Simulation summary

In the lab, Si2V (P6222) shows a work function of 3.2 eV (298 K). With r2SCAN meta-GGA, we obtain for the (11-20) surface of C40 Si2V (space group No. 180) an electron work function of 4.30 eV. As measured, Fe2O3 (hematite, R-3c) has a shear modulus of 91 GPa (298 K, isotropic average) and a Young's modulus of 275 GPa. Calculations on ε-Fe2O3 with r²SCAN+U yield a shear modulus of 66 GPa and a Young's modulus (Y) of 176 GPa. Calculations on K3LiGe4 (space group Pnma) with mBJ yield a computed difference between the lowest direct gap and the fundamental band gap in mBJ of 0.00 eV. With r2SCAN meta-GGA, we obtain for CdMgO3Zn (space group No. 9) a D_calc of 5.29 g cm⁻³, an E_compound − E_competing phases of 59 meV per atom and a cohesive energy E_c of 4.03 eV/atom. With r2SCAN meta-GGA, we obtain for CaMgPb (space group No. 129) an enthalpy of formation of -0.56 eV/atom. With HSE06, with r²SCAN's spin-orbit correction, we obtain for ordered Cd0.5Zn0.5Te (space group No. 122) (light: sun, lifetime: 1, gap: HSE06, bands: semilocal) a computed bandgap of the PV cell absorber of 1.62 eV. With optB86b-vdW, we obtain for K3Cu5Te4 (space group P-3m1) a computed E_gap of 0.08 eV. Calculations on GeMgP4Sc2 (space group No. 11) with r²SCAN+rVV10 yield an enthalpy of formation of -0.99 eV/atom. With r2SCAN meta-GGA, we obtain for Ga2Mg2O3 (space group No. 10) a D_calc of 4.92 g cm⁻³, an E_compound − E_competing phases of 65 meV per atom, a cohesive energy E_c of 4.67 eV/atom and a N(E_F) of 0.06 per eV per atom. Calculations on the (120) surface of RuSiTa2 (space group No. 86) with r2SCAN meta-GGA yield an electron work function of 4.41 eV. Calculations on N12Nb8V3 (space group No. 166) with r2SCAN meta-GGA yield a maximum on-site magnetic moment of 1.05 μ_B, a μ_0M_s of 0.15 T, a magnitude of the spin polarisation P at the Fermi energy of 81 % and a lowest energy among non-FM spin configurations, referenced to FM of 20 meV per magnetic atom. Calculations on As2Mn5Pt (space group No. 11) with r²SCAN+rVV10 yield an enthalpy of formation of -0.35 eV/atom.